DFT results

monoclinic MgMn2AsO4 [C2/c, #15] by DFT-HSE06 -> max. abs. magnetic moment per Mn atom (within atomic spheres) 4.18 μ_B
triclinic CeHfV2O6 [P1, #1] by DFT-HSE06 -> max. abs. magnetic moment per V atom (within atomic spheres) 2.18 μ_B, max. abs. magnetic moment per Ce atom (within atomic spheres) 0.91 μ_B
orthorhombic Na2CuCrF7 [Pnma, #62] by DFT-HSE06 -> max. abs. magnetic moment per Cr atom (within atomic spheres) 2.42 μ_B, max. abs. magnetic moment per Cu atom (within atomic spheres) 0.83 μ_B
triclinic C10H12Br2CuN4O2 [P-1, #2] by DFT-HSE06 -> max. abs. magnetic moment per Cu atom (within atomic spheres) 0.64 μ_B
monoclinic Li2MnSnCl8 [P2/m, #10] by DFT-HSE06 -> max. abs. magnetic moment per Mn atom (within atomic spheres) 4.43 μ_B
trigonal La3MgAl2O9 [P-3m1, #164] by DFT-HSE06 -> max. abs. magnetic moment per O atom (within atomic spheres) 0.14 μ_B
monoclinic CuMoO3F2 [P21/m, #11] by DFT-HSE06 -> max. abs. magnetic moment per Cu atom (within atomic spheres) 0.80 μ_B
Rb(O2)3F2 [C2/m] by DFT-HSE06 -> max. abs. magnetic moment per O atom (within atomic spheres) 0.55 μ_B, max. abs. magnetic moment per F atom (within atomic spheres) 0.34 μ_B